Formula	Symmetry	Method	Result
In2PaNbO8	Cmmm	r2SCAN	E(VB) − E(VB−1) 0.00 eV
rubidium tetrafluoroaurate	I4/mcm, #140	r2SCAN	electric field gradient (EFG) Vzz at rubidium nuclei -0.78 ×10²¹ V/m²; asymmetry parameter η of the Rb EFG tensor 0.00; Rb quadrupolar coupling magnitude 2.53 MHz; highest zero-field quadrupole resonance frequency of the Rb nuclei 1.26 MHz; electric field gradient (EFG) Vzz at fluorine nuclei 22.4 ×10²¹ V/m²; asymmetry parameter η of the F EFG tensor 0.04